{"compound": "Sr2AgZn4Si3", "space_group": "No. 115", "method": "r2SCAN", "permittivity at 633 nm (ε1)": 8.3, "permittivity at 633 nm (ε2)": 16}
{"compound": "full-Heusler HfMnRh2", "method": "r2SCAN", "mean Bader basin volume (Hf) [Å³]": 12.4, "mean Bader basin volume (Mn) [Å³]": 11.5, "mean Bader basin volume (Rh) [Å³]": 19.3}
{"compound": "Na2LiGaAs2", "space_group": "No. 64", "method": "r2SCAN", "elastic constant (C44) [GPa]": 24.1, "elastic constant (C55) [GPa]": 40.3, "elastic constant (C66) [GPa]": 20.8}
{"compound": "Pd6CuIn5", "space_group": "No. 71", "method": "r2SCAN", "interband ε2 (3 eV)": 8.6, "interband ε2 (5 eV)": 6.9}